We ran r²SCAN on Cu on Ga's site in α-Ga2O3 (space group R-3c) (neutral, 2 unpaired electrons) and found that its smallest eigenvalue of the on-site force-constant matrix of Cu is 16.7 eV/Å², its on-site IFC of Cu (intermediate axis) is 18.9 eV/Å² and its on-site spring constant k_max of copper in the direction of greatest stiffness is 18.9 eV/Å².